Computed values

Formula & Case & Method & Remark & Result \\
\hline
α-cristobalite SiO$_{2}$ cut along the (101) plane and hydroxylated to 4.9 Q³ Si–OH groups per nm² & etch step (*O)3Si(NH2) + H2O(g) → (*O)2Si(NH2)(OH) + *OH (H2O breaking the Si-O back bond), 1.63 nm² cell & RPBE//r2SCAN+rVV10 & r2SCAN+rVV10 missed its lab check on barriers & activation energy E$_{a}$ with respect to the adsorbed reactant state 1.93 eV \\
otherwise H-covered Ge(110) & reaction F* + H* → HF(g) (recombinative desorption) at two bonded surface atoms (Ge-F and Ge-H), 1.36 nm² cell & rev-vdW-DF2//r2SCAN+rVV10 & r2SCAN+rVV10 missed its lab check on barriers & forward activation energy 1.88 eV; reverse barrier height with respect to the products in their adsorbed state 0.78 eV \\
a-Si$_{3}$N$_{4}$ with coverages of 4.3 nm⁻² for F and 4.3 nm⁻² for NH & etch step (*N)SiF3 + HF(g) + HF(g) → *NH + HF(g) + SiF4(g) (HF breaking the last Si-N back bond, with a second HF as the proton's relay; once the site has reacted with 2 HF), at the Si that starts bonded to F at 1.57, F at 1.57, F at 1.58 and N at 1.68 Å, whose 1.68 Å bond breaks, 1.16 nm² cell & HSE06-D3(BJ)//r2SCAN+rVV10 & r2SCAN+rVV10 missed its lab check on barriers; a higher saddle may lie on the way; a proton is already shared or passed in the adsorbed state; its edge-sharing tetrahedra may be unusually reactive; one patch of a glass that a learned potential made; one site of one small amorphous model; the reference surface relaxed to a lower form; the surface is metastable, as it has a lower form & activation energy E$_{a}$ with respect to the adsorbed reactant state 1.48 eV \\